silver iron tin sulfide Ag2FeSnS4 (Fmm2) | BEEF-vdW | maximum site-projected spin moment: 3.232 Bohr magnetons
CrRu2Sn intermetallic (R-3m) | HSE | maximum site-projected spin moment: 2.920 Bohr magnetons